Simulation summary

TASK gives platinum pernitride (PtN2) (space group No. 205) (+1.6% (001) biaxial strain, out-of-plane dimension fixed) (remark: doubtful) a directionally averaged hole effective mass (harmonic mean) of 0.217 m_0.